{"formula": "B0.64H0.15Si0.14C0.07 glass (mass density 2.298 g cm⁻³)", "xc": "r2SCAN+rVV10", "remark": "a learned potential made the glass", "Young's modulus [GPa]": 213, "mean coordination": 5.37, "mean bond length [Å]": 1.833, "formation energy [eV/atom]": 0.219, "pressure [GPa]": 3.0}
{"formula": "C75H10O5Si10 glass (mass density 3.112 g cm⁻³)", "xc": "r2SCAN+rVV10", "remark": "a learned potential made the glass", "Young's modulus [GPa]": 500, "mean coordination": 3.68, "mean bond length [Å]": 1.603, "formation energy [eV/atom]": 0.300, "pressure [GPa]": 17}